La2Y2PSbBi2 (space group P2/m), +2.4% biaxial strain in the (100) plane, other dimensions held by DFT-PBEsol → lowest optical phonon at the zone centre (negative if imaginary) 52.15 cm⁻¹